Simulation summary

According to HSE06, the S–O complex (S<sub>P</sub>–O<sub>P</sub>) in InP (indium(III) phosphide) (charge +1, spin 1/2, about Cs symmetry, nucleus: P with 4 In at 2.55 to 2.58 Å, 2.58 Å from the atom with the most spin, mean of 2 alike) (remark: this charge is never the stable one; the isotropic part lacks core polarization) has an isotropic ³¹P hyperfine coupling constant of 117 MHz and a ³¹P dipolar HFC A<sub>dip</sub> (A∥ = A<sub>iso</sub> + 2A_dip) of 14.2 MHz.